Calculated properties

Co2 Fe1 Mn1 Ni2 Pt2 in #99, periodic 1/1 multilayer by PET-OMat-S (machine-learned potential) -> Debye temperature from elastic wave velocities 380.6 K